Calculations on Li2S (space group Pnma) with r²SCAN+rVV10 yield a magnetization M of 0.00 μB per atom. Calculations on PdBi2 (space group I4/mmm) with DFT (r2SCAN) yield a magnetization M of 0.00 μB per atom. Calculations on rhombohedral B2 Ca1 O6 Zr1 (space group R-3, No. 148) with DFT (r2SCAN) yield a magnetization M of 0.00 μB per atom. With DFT (r2SCAN), we obtain for tetragonal I2 In1 K1 (space group P4/mmm, No. 123) a magnetization M of 0.00 μB per atom. With r²SCAN+rVV10, we obtain for hexagonal LiCdBO3 a magnetization M of 0.00 μB per atom. With r²SCAN+U, we obtain for triclinic Li4 O5 W1 (space group P-1, No. 2) a magnetization M of 0.00 μB per atom. With r²SCAN+rVV10, we obtain for Pt3Bi2Te2 (space group R-3m) a magnetization M of 0.00 μB per atom. With DFT (r2SCAN), we obtain for rhombohedral Fe3 Ga1 N1 (space group R-3m, No. 166) a magnetization M of 0.00 μB per atom. With r²SCAN+rVV10, we obtain for orthorhombic O3 Sn1 Zr1 (space group Pnma, No. 62) a magnetization M of 0.00 μB per atom. Calculations on monoclinic Rb1 Te3 Tl1 (space group Cm, No. 8) with r²SCAN+rVV10 yield a magnetization M of 0.00 μB per atom. Calculations on rhombohedral Mo1 S1 Se1 (space group R3m, No. 160) with r²SCAN+rVV10 yield a magnetization M of 0.00 μB per atom. Calculations on rhombohedral B1 Ir1 O3 (space group R-3c, No. 167) with DFT (r2SCAN) yield a magnetization M of 0.00 μB per atom. With r²SCAN+rVV10, we obtain for calcite-type AlBO3 (space group R-3c) a magnetization M of 0.00 μB per atom. Calculations on Zr3C2N (space group I4/mmm) with DFT (r2SCAN) yield a magnetization M of 0.00 μB per atom. Calculations on Lu2InC (space group P63/mmc) with DFT (PBEsol) yield a magnetization M of 0.00 μB per atom. With r²SCAN+rVV10, we obtain for trigonal Ga1 I1 Te1 (space group P3m1, No. 156) a magnetization M of 0.00 μB per atom. With DFT (r2SCAN), we obtain for LaTiNbO6 (space group P21/c) a magnetization M of 0.00 μB per atom. With r²SCAN+rVV10, we obtain for LiBiS2 (space group R-3m) a magnetization M of 0.00 μB per atom. With hybrid DFT (HSE06), we obtain for LiMoO3F (space group P21/m) a magnetization M of 0.00 μB per atom. With HSE06+D3, we obtain for orthorhombic Hg1 I2 (space group Pnma, No. 62) a magnetization M of 0.00 μB per atom. Calculations on cubic Cr1 Fe1 Ti2 (space group Fm-3m, No. 225) with DFT (r2SCAN) (remark: the magnetic order is undecided) yield a magnetization M of 0.46 μB per atom. With DFT (r2SCAN), we obtain for LaPd2Si (space group Pnma) a magnetization M of 0.00 μB per atom. With r²SCAN+rVV10, we obtain for rhombohedral K2LiAlF6 (space group R-3m) a magnetization M of 0.00 μB per atom. Calculations on hexagonal Cs1 Sb1 Zn1 (space group P63/mmc, No. 194) with r²SCAN+rVV10 yield a magnetization M of 0.00 μB per atom.